Calculated properties

[PBEsol ΔSCF on r2SCAN+rVV10 geometries] bare, unpassivated NiSi(010) (space group No. 62, Pnma setting, b shortest), Cl atom (bonded to Si, and to Ni of the surface) of intact adsorbed SiCl2, coverage 0.89 per nm² (remark: its lab check passed, but had no case like this; the thin slab distorts; the surface is metastable, as it has a lower form; at best metastable, as a reacted form is lower): core-level Cl 2p3/2 binding energy (from the Fermi level, calibrated to one measured line) = 199.23 eV
[HSE06 on r2SCAN geometries] amorphous phase of In-Ga-Zn-O with 4:2:3 cation stoichiometry, In atom (neighbours O at 2.17, 2.17, 2.17, 2.21, 2.22 and 2.35 Å; nearest metal Zn at 2.94 Å; 4.78 Å from the defect) at an O vacancy holding one H (charge 0; as H on metal; the missing O was bonded to 1 In, 1 Ga and 2 Zn; nearest metals Zn at 1.8 Å, Ga at 1.9 Å, Zn at 2.1 Å, In at 2.6 Å and Zn at 3.3 Å) (remark: a learned potential made the glass; it may ionize in a larger cell; this form is never the stable one in HSE06): net s spin on the atom (in its PAW sphere) = 0.008 electrons, net p spin on the atom (in its PAW sphere) = 0.002 electrons, net d spin on the atom (in its PAW sphere) = 0.001 electrons
[LAK with a full core hole on r2SCAN geometries] amorphous indium gallium oxide with an atomic In:Ga ratio of 3:1, O atom (neighbours Ga at 1.87 Å (which has 4 O), Ga at 1.92 Å (4 O), In at 2.33 Å (6 O), In at 2.34 Å (5 O); 2.58 Å from the defect) at an O vacancy (charge +2; the missing O was bonded to 2 In and 2 Ga; nearest metals Ga at 2.2 Å, Ga at 2.3 Å, In at 2.3 Å, In at 2.4 Å and Ga at 3.6 Å), 1 eV broadening, energy scale calibrated to ZnO's measured peak (remark: such values missed their lab check; a learned potential made the glass): onset of the O K-edge absorption (where the cross-section reaches 0.25 Mb) = 532.33 eV, centroid of the O K-edge absorption (over 528 to 548 eV) = 538.69 eV, peak energy of the O K-edge absorption (1st of 3 peaks) = 533.8 eV, peak energy of the O K-edge absorption (2nd of 3 peaks) = 541.0 eV, peak energy of the O K-edge absorption (3rd of 3 peaks) = 547.1 eV
[LAK on r2SCAN geometries] amorphous Ga-Zn oxide (Ga:Zn = 2:1), Ga atom (bonded to 4 O; 3.71 Å from the defect) at interstitial H (charge -1; as a hydroxyl; nearest metals Ga at 2.4 Å, Ga at 2.6 Å, Ga at 2.9 Å, Zn at 3.0 Å and Ga at 3.1 Å) (remark: such values missed their lab check; a learned potential made the glass; metals trap two of the electrons): quadrupole coupling C_Q of ⁷¹Ga = 20.4 MHz
[r2SCAN+rVV10] clean Ir(111), N atom (in C4H12N2Si; bonded to 2 C and Si) of reacted SiH2(NMe2)2 (split into C4H12N2Si (on Ir) and 2 × H (on Ir)), coverage 0.98 per nm² (remark: other products may be lower): bond length N-C = 1.46 Å, bond length N-Si = 1.72 Å, height above the adsorbate-free surface's top heavy atom = 3.4 Å
[LAK on r2SCAN geometries] amorphous In-Ga-Zn oxide (In:Ga:Zn = 2:3:1), O vacancy with one H 6.0 Å away (charge 0; as H on metal; the missing O was bonded to 1 In and 2 Ga; the metals nearest to the vacant site are In at 2.0 Å, Zn at 2.2 Å, Ga at 2.5 Å, Ga at 3.0 Å and In at 3.1 Å) (remark: not checked against measurements; a learned potential made the glass; this form is never the stable one in HSE06): standard deviation of the whole ESR pattern from In, Ga and H hyperfine splittings = 453.6 mT, standard deviation of the whole ESR pattern from In, Ga and H hyperfine splittings (without the nucleus that adds most) = 21.8 mT, participation ratio of the spin (as a share of a cell of about 170 atoms) = 0.038
[transition-state theory on r2SCAN+rVV10] clean Si0.5Ge0.5(001)-(2×1) surface, pseudomorphically strained to Si (−2.0% strain), reaction PH3(g) → PH2* + H* (dissociative adsorption; PH2 goes to the Si atom and H to the Ge atom) at the two atoms of one dimer (bare Si and bare Ge), 2.36 nm² cell (remark: this method missed its lab check on barriers; one random arrangement of the alloy): log10 of the rate constant of crossing the barrier in s⁻¹ (from the adsorbed state, 1000 °C) = 9.3
[optB86b-vdW on r2SCAN geometries] nickel disilicide [Fm-3m], Sc substituting for Si, rich limits set by the pure elements or spontaneous vacancies, ignoring other compounds (remark: not checked against measurements): solution energy (Ni-rich, Sc from bulk Sc) = -1.23 eV, solution energy (Si-rich, Sc from bulk Sc) = -0.74 eV